First-principles data

osmium (Os) (P6₃/mmc, #194), C–vacancy complex
functional: r²SCAN+rVV10 on rescaled r²SCAN geometries
remark: not checked against measurements
log10 of the vacancies per host atom needed to trap half of the C (100 °C): -26.5
log10 of the vacancies per host atom needed to trap half of the C (400 °C): -15.1
log10 of the vacancies per host atom needed to trap half of the C (800 °C): -9.9

platinum dialuminide (PtAl₂) (Fm-3m, #225), C bound to the Al vacancy
functional: r²SCAN+rVV10 on rescaled r²SCAN geometries
remark: not checked against measurements; the lowest interstitial has a host atom off its site, which may take a high barrier to reach; in the undisturbed crystal it would dissolve less, bind to vacancies more strongly and perhaps move faster
log10 of the vacancies per host atom needed to trap half of the C (100 °C): -7.3
log10 of the vacancies per host atom needed to trap half of the C (400 °C): -3.9
log10 of the vacancies per host atom needed to trap half of the C (800 °C): -2.3

molybdenum phosphide (MoP) (P-6m2, #187), C bound to the P vacancy
functional: r²SCAN+rVV10 on rescaled r²SCAN geometries
remark: not checked against measurements
log10 of the vacancies per host atom needed to trap half of the C (100 °C): -66.9
log10 of the vacancies per host atom needed to trap half of the C (400 °C): -37.3
log10 of the vacancies per host atom needed to trap half of the C (800 °C): -23.6

iridium oxide (IrO₂) (P4₂/mnm, #136), C bound to the O vacancy
functional: PBEsol on rescaled r²SCAN geometries
remark: not checked against measurements
log10 of the vacancies per host atom needed to trap half of the C (100 °C): -58.6
log10 of the vacancies per host atom needed to trap half of the C (400 °C): -32.4
log10 of the vacancies per host atom needed to trap half of the C (800 °C): -20.3